Q: What does r²SCAN give for Hg₃S₂F₂ (I2₁3, No. 199)?
A: The stiffness coefficient c11 is 72.6 GPa, the stiffness coefficient c12 is 22.9 GPa and the stiffness coefficient c44 is 5.2 GPa.

Task: estimate the r2SCAN+rVV10 result for Ba₂CuO₂I (P2₁/m, No. 11).
Answer: stiffness coefficient c11 45.1 GPa, stiffness coefficient c12 34.6 GPa, stiffness coefficient c13 19.4 GPa, stiffness coefficient c22 64.5 GPa, stiffness coefficient c23 19.8 GPa and stiffness coefficient c33 50.6 GPa

Task: estimate the r²SCAN result for Sc2Pt2Ga3Si (Cm).
Answer: stiffness coefficient c11 261 GPa, stiffness coefficient c12 82.2 GPa, stiffness coefficient c13 79.4 GPa, stiffness coefficient c22 241 GPa, stiffness coefficient c23 123 GPa and stiffness coefficient c33 183 GPa

Task: estimate the r²SCAN result for Cd₅(BO₃)₃F (Cm, No. 8).
Answer: stiffness coefficient c44 18.6 GPa, stiffness coefficient c55 32.8 GPa, stiffness coefficient c66 36.7 GPa, stiffness coefficient c15 13.1 GPa, stiffness coefficient c25 6.4 GPa and stiffness coefficient c35 5.8 GPa

Task: estimate the r2SCAN+U result for InGaMo2O8 (P-3m1).
Answer: stiffness coefficient c11 124 GPa, stiffness coefficient c12 60.6 GPa, stiffness coefficient c13 21.1 GPa, stiffness coefficient c33 38.5 GPa, stiffness coefficient c44 18.8 GPa and stiffness coefficient c14 0.6 GPa

Q: What does r²SCAN give for Ca2IrCuGa (Imm2)?
A: The stiffness coefficient c44 is 26.7 GPa, the stiffness coefficient c55 is 48.5 GPa and the stiffness coefficient c66 is 25.6 GPa.

Task: estimate the r²SCAN result for Ba3Sr9Al4O16F4 (P422).
Answer: stiffness coefficient c11 163 GPa, stiffness coefficient c12 60.1 GPa, stiffness coefficient c13 62.6 GPa, stiffness coefficient c33 205 GPa, stiffness coefficient c44 68.2 GPa and stiffness coefficient c66 57.2 GPa

Q: What does r²SCAN give for LiBaBO₃ (P2₁/c, No. 14)?
A: The stiffness coefficient c46 is 9.0 GPa.

Q: What does r²SCAN give for Cs₂Li₃GaO₄ (Ibam, No. 72)?
A: The stiffness coefficient c11 is 127 GPa, the stiffness coefficient c12 is 25.1 GPa, the stiffness coefficient c13 is 22.3 GPa, the stiffness coefficient c22 is 124 GPa, the stiffness coefficient c23 is 23.4 GPa and the stiffness coefficient c33 is 81.9 GPa.

Q: What does r²SCAN give for BaAg₆Se₄ (I4/mmm, No. 139)?
A: The stiffness coefficient c11 is 76.2 GPa, the stiffness coefficient c12 is 40.3 GPa, the stiffness coefficient c13 is 50.1 GPa, the stiffness coefficient c33 is 86.1 GPa, the stiffness coefficient c44 is 13.7 GPa and the stiffness coefficient c66 is 13.4 GPa.

Q: What does r²SCAN give for trigonal Li₂ZrF₆?
A: The stiffness coefficient c11 is 109 GPa, the stiffness coefficient c12 is 33.1 GPa, the stiffness coefficient c13 is 47.2 GPa, the stiffness coefficient c33 is 126 GPa, the stiffness coefficient c44 is 52.7 GPa and the stiffness coefficient c15 is -10.2 GPa.

Q: What does r2SCAN+rVV10 give for SnTeSe₄ (C2/m, No. 12)?
A: The stiffness coefficient c46 is 0.6 GPa.